Calculated properties

With r2SCAN, we obtain for cubic Sr2YRuO6 in No. 225 an energy above hull of 38 meV/atom, a cohesive energy of 5.80 eV/atom and a density of 5.51 g/cm³.

With r2SCAN+rVV10, we obtain for monoclinic CsCdScSe3 in No. 11 a field gradient Vzz (Sc) of 1.16 ×10²¹ V/m², a field gradient's asymmetry (Sc) of 0.78, a quadrupole coupling size (Sc) of 6.20 MHz and a highest NQR line (Sc) of 1.24 MHz.

With HSE06, we obtain for orthorhombic Sn2Se2S in No. 36 a theoretical band gap of 0.00 eV.

With HSE06, we obtain for monoclinic Cd2PtPuO6 in No. 12 a theoretical band gap of 1.61 eV.

With r2SCAN, we obtain for perovskite HoScO3 a shear modulus of 90.1 GPa, a Young's modulus of 232 GPa, a Poisson ratio of 0.29, a density of 7.08 g/cm³, a hydrostatic bulk modulus of 179 GPa and a universal anisotropy index of 0.19.

Calculations on monoclinic TiTa4W in No. 12 with r2SCAN yield a permittivity at 633 nm (ε1) of -2.8 and a permittivity at 633 nm (ε2) of 13.

With r2SCAN, we obtain for trigonal K3Be2PaO6 in No. 164 an energy of formation of -2.73 eV/atom.

With r2SCAN+rVV10, we obtain for monoclinic MnC6N2H4Br2 in No. 4 a hole mass (along a) of 0.71 m_e.

Calculations on rhombohedral BiScSe2 in No. 166 with r2SCAN+rVV10 yield a states at the Fermi level per eV per atom of its element (Bi 6s) of 0.018, a states at the Fermi level per eV per atom of its element (Bi 6p) of 0.50, a states at the Fermi level per eV per atom of its element (Sc 3d) of 0.029 and a states at the Fermi level per eV per atom of its element (Se 4p) of 0.020.

Calculations on orthorhombic ordered Cs0.8Rb0.2I in No. 71 with r2SCAN+rVV10 yield a hole mass (along a) of 2.9 m_e, a hole mass (along b) of 2.9 m_e and a hole mass (along c) of 3.3 m_e.

Calculations on monoclinic RbAcHgO3 in No. 11 with r2SCAN yield an electrons per atom (filled shells, Rb 4p) of 5.9, a band centre from the valence band top (filled shells, Rb 4p) of -9.59 eV, an electrons per atom (filled shells, Hg 5d) of 9.6, a band centre from the valence band top (filled shells, Hg 5d) of -6.30 eV, an electrons per atom (filled shells, Ac 6d) of 1.2 and a band centre from the valence band top (filled shells, Ac 6d) of -1.62 eV.

With r2SCAN, we obtain for monoclinic Na2Sc2RuO6 in No. 12 a hole mass (at 11° from the normal to the ab plane) of 20 m_e and a hole mass (along b) of 20 m_e.

With r2SCAN, we obtain for orthorhombic Cs2ZnH4 in No. 62 a mean Bader basin volume (Cs) of 38.9 Å³, a mean Bader basin volume (Zn) of 16.8 Å³ and a mean Bader basin volume (H) of 13.7 Å³.

With r2SCAN, we obtain for monoclinic BaNiP in No. 14 a permittivity at 633 nm (ε1) of 2.4 and a permittivity at 633 nm (ε2) of 9.6.

Calculations on cubic La4CuIn12 in No. 229 with r2SCAN yield an absorption of a small sphere in water (400 to 700 nm) of 17 μm²/μm³ and an absorption of a small sphere in water (700 to 1350 nm) of 3.2 μm²/μm³.

With r2SCAN+U, we obtain for triclinic SrMo2(PO4)3 in No. 2 an other spins edge below the valence band top of 0.18 eV and an other spins edge above the conduction band bottom of 1.13 eV.

Calculations on orthorhombic Ti5NbCo6 in No. 71 with r2SCAN yield a net moment of 0.55 μB/atom.

With HSE06, we obtain for monoclinic Ag2MoTe4O12 in No. 15 a theoretical band gap of 3.36 eV.

Calculations on trigonal MgVTeO6 in No. 163 with r2SCAN shifted to the HSE06 gap yield an onset of direct absorption at 1 per μm of 2.90 eV, a theoretical onset above band gap of 0.19 eV, an onset of direct absorption at 10 per μm of 2.94 eV, a direct absorption at 589 nm of 0.00 per μm and an efficiency of an ideal solar cell 0.5 μm thick by direct absorption of 4.8 %.

With r2SCAN, we obtain for cubic ZrRhCuAl in No. 216 a mean Bader charge (Zr) of 1.61 e, a mean Bader charge (Rh) of -2.09 e, a mean Bader charge (Cu) of -0.74 e and a mean Bader charge (Al) of 1.23 e.

With r2SCAN, we obtain for trigonal SrPd2InGa2 in No. 164 a field gradient Vzz (Ga) of 4.42 ×10²¹ V/m², a field gradient's asymmetry (Ga) of 0.00, a quadrupole coupling size (Ga) of 18.3 MHz and a highest NQR line (Ga) of 9.14 MHz.

Calculations on tetragonal Hf2Ir5GaB2 in No. 127 with r2SCAN yield a resistivity times mean free path along worst axis of 62.0 ×10⁻¹⁶ Ω m².

With r2SCAN, we obtain for CoNi6Rh in P4/mmm (remark: metallic, and in good metals electrons carry most of the heat) a bulk over shear modulus of 2.14, a longitudinal sound speed of 6.08 km/s, a transverse sound speed of 3.26 km/s, a mean sound speed of 3.64 km/s, a Debye temperature of 486 K and a minimum lattice thermal conductivity of 1.4 W/(m K).

With r2SCAN+U, we obtain for tetragonal CaMg30VO32 in No. 123 a mean Bader charge (Ca) of 1.47 e, a mean Bader charge (Mg) of 1.74 e, a mean Bader charge (V) of 1.44 e and a mean Bader charge (O) of -1.73 e.